Calculated properties

[MACE-MPA-0 (machine-learned potential)] Fe₃Pt₂Co₃ (space group R-3m): atomic volume = 13.0 Å³/atom